[RPBE//rev-vdW-DF2] reaction Ru(C6H6)(tmm)(g) + 8 H2O(g) → Ru(s) + C6H6(g) + 4 CO2(g) + 11 H2(g), tmm: trimethylenemethane (remark: this method missed its lab check, putting depositions too far uphill): ΔE_rxn (electronic) = 1.68 eV, reaction free energy at 200 °C with each gas at 1 bar = -3.88 eV, reaction free energy at 300 °C with each gas at 1 bar = -4.63 eV, reaction free energy at 400 °C with each gas at 1 bar = -5.42 eV
[RPBE//rev-vdW-DF2] the reaction MoO2F2(g) + 3/2 Si2H6(g) → Mo(s) + SiF2(g) + 2 SiO(g) + 9/2 H2(g) (remark: this method missed its lab check, putting depositions too far uphill): ΔE_rxn (electronic) = 2.37 eV, reaction free energy at 200 °C with each gas at 1 bar = -0.82 eV, reaction free energy at 300 °C with each gas at 1 bar = -1.43 eV, reaction free energy at 400 °C with each gas at 1 bar = -2.04 eV